DFT results

Compound	Symmetry	Case	Method	Remark	Result
SrNiSi2	R-3m	(10-10) surface, 4.5 Å film	HSE06	doubtful	density of states within about 0.2 eV of the Fermi level 0.339 states/eV per atom
BaMnFeAs2	I-4m2	(100) surface, 3.9 Å film	r²SCAN	-	largest spin moment on one atom 3.942 μB
Ti5MnIr6	No. 10	-	r²SCAN	not the ground state	formation energy -0.90 eV per atom
Ag2Sn	-	(100) film, about 7 Å thick, with Zr for the outermost Sn	LDA	-	work function 4.01 eV
BaIr2Sn2	No. 67	substitutional Al on the Sn site (4-fold site), 1 of 12 replaced	r²SCAN	-	density of states within about 0.4 eV of the Fermi level 0.527 states/eV per atom
PtAgF6	No. 148	neutral Pt vacancy, 32 atoms per supercell	r²SCAN	-	density of states within about 0.4 eV of the Fermi level 0.798 states/eV per atom
InSb2Se	No. 160	two-dimensional (2D) nanosheet, thickness 1 layer	HSE06+D3(BJ)	-	density of states within about 0.2 eV of the Fermi level 0.532 states/eV per atom
SnS2	No. 227	substitutional Mo on the Sn site, 1 of 16 replaced	HSE06	-	lattice constant a 10.41 Å; mean distance from the doped site to its 6 nearest neighbours 2.461 Å; change in volume per atom -0.318 %
Bi2Ge3O9	No. 176	substitutional Ti on the Bi site, 1 of 4 replaced	MVS	-	net spin moment of the cell 0.999 μB; largest spin moment on one atom 0.765 μB
Cs2PbBr4	No. 12	(100) face, 12.5 Å thick film	HSE06	-	mean distance to the nearest neighbour 3.209 Å; distance between the film's outermost nuclei 10.80 Å; shortest distance between two atoms 2.994 Å
Ta3Mo	No. 71	-	r²SCAN	-	density of states within about 0.4 eV of the Fermi level 0.904 states/eV per atom
TiWCo8Al2	No. 156	neutral Co vacancy (site 4 of 4), 36-atom supercell, referenced to the pure elements	SevenNet-l3i5 (machine-learned potential)	-	formation energy 0.74 eV